DFT results

- V3B7O13I (space group F-43c), temperature: 300: r2SCAN+U (remark: without scattering by spins) lattice thermal conductivity along the most conductive direction at 300 K (BTE, r2SCAN+U) 3.29 W/(m K), average lattice thermal conductivity of the isotopically pure crystal at 300 K (BTE, r2SCAN+U) 3.39 W/(m K), r2SCAN+U phonon thermal conductivity in the a direction at 300 K from Boltzmann transport theory 3.29 W/(m K), lattice thermal conductivity along the b axis at 300 K (BTE, r2SCAN+U) 3.29 W/(m K), lattice thermal conductivity along the c axis at 300 K (BTE, r2SCAN+U) 3.29 W/(m K)
- Na₂PbNiO₄ (space group C2/c, monoclinic), temperature: 300: r2SCAN+U (remark: without scattering by spins) lattice thermal conductivity along the most conductive direction at 300 K (BTE, r2SCAN+U) 4.08 W/(m K), average lattice thermal conductivity of the isotopically pure crystal at 300 K (BTE, r2SCAN+U) 3.81 W/(m K), r2SCAN+U phonon thermal conductivity in the a direction at 300 K from Boltzmann transport theory 3.69 W/(m K), lattice thermal conductivity along the b axis at 300 K (BTE, r2SCAN+U) 4.08 W/(m K), lattice thermal conductivity along the c axis at 300 K (BTE, r2SCAN+U) 3.68 W/(m K)
- Lu7BiMo4O24 (space group P2), temperature: 300: r2SCAN+U lattice thermal conductivity along the most conductive direction at 300 K (BTE, r2SCAN+U) 2.50 W/(m K), average lattice thermal conductivity of the isotopically pure crystal at 300 K (BTE, r2SCAN+U) 2.21 W/(m K), 4-phonon to total scattering rate ratio τ_4ph⁻¹/τ_tot⁻¹ for heat-carrying modes (phonon BTE, r2SCAN+U, 300 K) 11.3 %, mean free path at which the normalized cumulative κ_ph reaches 0.5 at 300 K in r²SCAN+U BTE calculations 29.5 nm, r2SCAN+U phonon thermal conductivity in the a direction at 300 K from Boltzmann transport theory 2.04 W/(m K), lattice thermal conductivity along the b axis at 300 K (BTE, r2SCAN+U) 2.50 W/(m K)
- NiSn(BO₃)₂ (space group R3̄, rhombohedral), temperature: 300: r2SCAN+U (remark: without scattering by spins) lattice thermal conductivity along the most conductive direction at 300 K (BTE, r2SCAN+U) 18.25 W/(m K), average lattice thermal conductivity of the isotopically pure crystal at 300 K (BTE, r2SCAN+U) 17.76 W/(m K), r2SCAN+U phonon thermal conductivity in the a direction at 300 K from Boltzmann transport theory 18.25 W/(m K), lattice thermal conductivity along the b axis at 300 K (BTE, r2SCAN+U) 18.25 W/(m K), lattice thermal conductivity along the c axis at 300 K (BTE, r2SCAN+U) 14.59 W/(m K)
- KNaNi₂O₄ (space group P1, triclinic), temperature: 300: r2SCAN+U (remark: without scattering by spins) lattice thermal conductivity along the most conductive direction at 300 K (BTE, r2SCAN+U) 4.86 W/(m K), average lattice thermal conductivity of the isotopically pure crystal at 300 K (BTE, r2SCAN+U) 2.41 W/(m K), r2SCAN+U phonon thermal conductivity in the a direction at 300 K from Boltzmann transport theory 1.25 W/(m K), lattice thermal conductivity along the b axis at 300 K (BTE, r2SCAN+U) 1.28 W/(m K), lattice thermal conductivity along the c axis at 300 K (BTE, r2SCAN+U) 4.86 W/(m K)
- Mg₄MnO₅ (space group I4/m, tetragonal), temperature: 300: r2SCAN+U (remark: without scattering by spins) lattice thermal conductivity along the most conductive direction at 300 K (BTE, r2SCAN+U) 19.46 W/(m K), average lattice thermal conductivity of the isotopically pure crystal at 300 K (BTE, r2SCAN+U) 19.72 W/(m K), r2SCAN+U phonon thermal conductivity in the a direction at 300 K from Boltzmann transport theory 19.46 W/(m K), lattice thermal conductivity along the b axis at 300 K (BTE, r2SCAN+U) 19.46 W/(m K), lattice thermal conductivity along the c axis at 300 K (BTE, r2SCAN+U) 18.72 W/(m K)
- Fe₅F₁₈ (space group P3̄1m, trigonal), temperature: 300: r2SCAN+U (remark: without scattering by spins) lattice thermal conductivity along the most conductive direction at 300 K (BTE, r2SCAN+U) 3.81 W/(m K), average lattice thermal conductivity of the isotopically pure crystal at 300 K (BTE, r2SCAN+U) 2.63 W/(m K), r2SCAN+U phonon thermal conductivity in the a direction at 300 K from Boltzmann transport theory 2.04 W/(m K), lattice thermal conductivity along the b axis at 300 K (BTE, r2SCAN+U) 2.04 W/(m K), lattice thermal conductivity along the c axis at 300 K (BTE, r2SCAN+U) 3.81 W/(m K)
- NiTiGe₂O₇ (space group P1, triclinic), temperature: 300: r2SCAN+U (remark: without scattering by spins) lattice thermal conductivity along the most conductive direction at 300 K (BTE, r2SCAN+U) 6.42 W/(m K), average lattice thermal conductivity of the isotopically pure crystal at 300 K (BTE, r2SCAN+U) 5.29 W/(m K), r2SCAN+U phonon thermal conductivity in the a direction at 300 K from Boltzmann transport theory 5.00 W/(m K), lattice thermal conductivity along the b axis at 300 K (BTE, r2SCAN+U) 5.36 W/(m K), lattice thermal conductivity along the c axis at 300 K (BTE, r2SCAN+U) 5.65 W/(m K)
- TbBiV₂W₂O₁₂ (space group P2₁, monoclinic), temperature: 300: r2SCAN+U (remark: without scattering by spins) lattice thermal conductivity along the most conductive direction at 300 K (BTE, r2SCAN+U) 3.92 W/(m K), average lattice thermal conductivity of the isotopically pure crystal at 300 K (BTE, r2SCAN+U) 3.09 W/(m K), r2SCAN+U phonon thermal conductivity in the a direction at 300 K from Boltzmann transport theory 2.89 W/(m K), lattice thermal conductivity along the b axis at 300 K (BTE, r2SCAN+U) 3.92 W/(m K), lattice thermal conductivity along the c axis at 300 K (BTE, r2SCAN+U) 2.46 W/(m K)
- Al₂WO₆ (space group P4₂/mnm, tetragonal), temperature: 300: r2SCAN+U lattice thermal conductivity along the most conductive direction at 300 K (BTE, r2SCAN+U) 15.78 W/(m K), average lattice thermal conductivity of the isotopically pure crystal at 300 K (BTE, r2SCAN+U) 15.45 W/(m K), 4-phonon to total scattering rate ratio τ_4ph⁻¹/τ_tot⁻¹ for heat-carrying modes (phonon BTE, r2SCAN+U, 300 K) 3.0 %, mean free path at which the normalized cumulative κ_ph reaches 0.5 at 300 K in r²SCAN+U BTE calculations 64.8 nm, r2SCAN+U phonon thermal conductivity in the a direction at 300 K from Boltzmann transport theory 15.78 W/(m K), lattice thermal conductivity along the b axis at 300 K (BTE, r2SCAN+U) 15.78 W/(m K)
- SmBiV₂W₂O₁₂ (space group P2₁, monoclinic), temperature: 300: r2SCAN+U (remark: without scattering by spins) lattice thermal conductivity along the most conductive direction at 300 K (BTE, r2SCAN+U) 3.37 W/(m K), average lattice thermal conductivity of the isotopically pure crystal at 300 K (BTE, r2SCAN+U) 2.59 W/(m K), r2SCAN+U phonon thermal conductivity in the a direction at 300 K from Boltzmann transport theory 2.39 W/(m K), lattice thermal conductivity along the b axis at 300 K (BTE, r2SCAN+U) 3.37 W/(m K), lattice thermal conductivity along the c axis at 300 K (BTE, r2SCAN+U) 1.99 W/(m K)
- BaCu2O4 (space group Fmmm), temperature: 300: r2SCAN+U lattice thermal conductivity along the most conductive direction at 300 K (BTE, r2SCAN+U) 30.51 W/(m K), average lattice thermal conductivity of the isotopically pure crystal at 300 K (BTE, r2SCAN+U) 13.69 W/(m K), 4-phonon to total scattering rate ratio τ_4ph⁻¹/τ_tot⁻¹ for heat-carrying modes (phonon BTE, r2SCAN+U, 300 K) 11.0 %, mean free path at which the normalized cumulative κ_ph reaches 0.5 at 300 K in r²SCAN+U BTE calculations 17.8 nm, r2SCAN+U phonon thermal conductivity in the a direction at 300 K from Boltzmann transport theory 4.23 W/(m K), lattice thermal conductivity along the b axis at 300 K (BTE, r2SCAN+U) 5.74 W/(m K)